r2SCAN run on GaCuPd3 (Cmcm) finished: intensity reflection coefficient at 450 nm = 51 %, intensity reflection coefficient at 550 nm = 57 %, intensity reflection coefficient at 633 nm = 61 %, intensity reflection coefficient at 650 nm = 61 %
r2SCAN run on ZnRuNiTa (F-43m) finished: intensity reflection coefficient at 450 nm = 51 %, intensity reflection coefficient at 550 nm = 51 %, intensity reflection coefficient at 633 nm = 54 %, intensity reflection coefficient at 650 nm = 53 %
r2SCAN run on ZnAuAg2 (P4/mmm) finished: intensity reflection coefficient at 450 nm = 69 %, intensity reflection coefficient at 550 nm = 73 %, intensity reflection coefficient at 633 nm = 84 %, intensity reflection coefficient at 650 nm = 85 %
r2SCAN run on Ni6GaB2 (Immm) finished: intensity reflection coefficient at 450 nm = 54 %, intensity reflection coefficient at 550 nm = 61 %, intensity reflection coefficient at 633 nm = 62 %, intensity reflection coefficient at 650 nm = 61 %
r2SCAN run on Zn7Au6 (R-3m) finished: intensity reflection coefficient at 450 nm = 72 %, intensity reflection coefficient at 550 nm = 72 %, intensity reflection coefficient at 633 nm = 74 %, intensity reflection coefficient at 650 nm = 74 %
r2SCAN run on MgNi2In2 (Pmmn) finished: intensity reflection coefficient at 450 nm = 47 %, intensity reflection coefficient at 550 nm = 41 %, intensity reflection coefficient at 633 nm = 58 %, intensity reflection coefficient at 650 nm = 60 %
r2SCAN run on Zn2Pt9Ta (P4/mmm) finished: intensity reflection coefficient at 450 nm = 65 %, intensity reflection coefficient at 550 nm = 65 %, intensity reflection coefficient at 633 nm = 62 %, intensity reflection coefficient at 650 nm = 61 %
r2SCAN run on RhInSn (I4/mmm) finished: intensity reflection coefficient at 450 nm = 44 %, intensity reflection coefficient at 550 nm = 46 %, intensity reflection coefficient at 633 nm = 49 %, intensity reflection coefficient at 650 nm = 49 %
r2SCAN run on Ga3Zn4RhSr2 (P-4m2) finished: intensity reflection coefficient at 450 nm = 57 %, intensity reflection coefficient at 550 nm = 59 %, intensity reflection coefficient at 633 nm = 59 %, intensity reflection coefficient at 650 nm = 60 %
r2SCAN run on Pd8Ti2P (Immm) finished: intensity reflection coefficient at 450 nm = 56 %, intensity reflection coefficient at 550 nm = 58 %, intensity reflection coefficient at 633 nm = 58 %, intensity reflection coefficient at 650 nm = 58 %
r²SCAN+rVV10 run on Ag2BaSbAs (P4/nmm) finished: intensity reflection coefficient at 450 nm = 39 %, intensity reflection coefficient at 550 nm = 31 %, intensity reflection coefficient at 633 nm = 26 %, intensity reflection coefficient at 650 nm = 27 %
r2SCAN run on Pd2Nb3Ta3 (C2/m) finished: intensity reflection coefficient at 450 nm = 58 %, intensity reflection coefficient at 550 nm = 62 %, intensity reflection coefficient at 633 nm = 65 %, intensity reflection coefficient at 650 nm = 66 %
r2SCAN run on MgZn2-type Fe2Zr finished: intensity reflection coefficient at 450 nm = 53 %, intensity reflection coefficient at 550 nm = 61 %, intensity reflection coefficient at 633 nm = 60 %, intensity reflection coefficient at 650 nm = 60 %
r2SCAN run on Ga2Rh3Sc (Cmmm) finished: intensity reflection coefficient at 450 nm = 45 %, intensity reflection coefficient at 550 nm = 45 %, intensity reflection coefficient at 633 nm = 47 %, intensity reflection coefficient at 650 nm = 47 %
r2SCAN run on Ag4Cu5 (I4/mmm) finished: intensity reflection coefficient at 450 nm = 68 %, intensity reflection coefficient at 550 nm = 76 %, intensity reflection coefficient at 633 nm = 84 %, intensity reflection coefficient at 650 nm = 86 %
r2SCAN run on Pt3Zr5 (P63/mcm) finished: intensity reflection coefficient at 450 nm = 47 %, intensity reflection coefficient at 550 nm = 55 %, intensity reflection coefficient at 633 nm = 52 %, intensity reflection coefficient at 650 nm = 52 %